DFT results

* V3P [Pm-3n, no. 223]: AM05 average volume per atom 11.9 Å^3/atom